compound & space group & case & method & calculated VBM–CBM gap [eV] \\
\hline
C$_6$H$_{14}$S$_5$ & C2 & external pressure of 3 GPa & rev-vdW-DF2 & 3.4 \\
MgSbTe2I & C2/m & - & DFT (LDA) & 1.1 \\